DFT results

With rev-vdW-DF2, we obtain for (CH3)3CN-precovered Mo(321) (3.0 (CH3)3CN per nm²) with adsorbed OH (cell cross-section 1.67 nm^2) (remark: this method missed its lab check on clean surfaces; the layer has a lower arrangement that the search missed; the search may have missed a lower arrangement of the layer; the clean surface's cell may differ in width) a change in adsorbate binding energy from the clean surface (positive = weakened, negative = strengthened) of 0.16 eV.